DFT (r2SCAN) predicts that S solute at the Σ5(210)[001] STGB in fcc Au (energetically preferred site, 0.76 nm² of boundary area per solute atom) has a r_min(S–Au) measured from the solute of 2.40 angstrom, a q_Bader of the S solute of -0.33 e and a Voronoi cell volume of the S solute of 18.5 Å3.